DFT results

With DFT (r2SCAN), we obtain for heavily phosphorus-doped ZnTe (F-43m, 1.1×10²¹ dopant atoms/cm³ on 6.25% of the tellurium sites) (periodic array of neutral dopants, at the undoped r2SCAN+rVV10 lattice) (remark: the same calculation in HSE06 missed its lab check) a change in conductivity effective mass on including SOC (pristine host, rigid-band model, same hole density) of 21 %. Calculations on Al-doped CdTe (F-43m, 4.5×10²⁰ cm⁻³, 3.12% of Cd sites substituted) (periodic array of neutral dopants, at the undoped r2SCAN+rVV10 lattice) with DFT (r2SCAN) (remark: the same calculation in HSE06 missed its lab check) yield a change in optical m* on switching on spin-orbit coupling for the pristine host in the rigid-band approximation (RBA) at the same n-type carrier density of 0.0 %.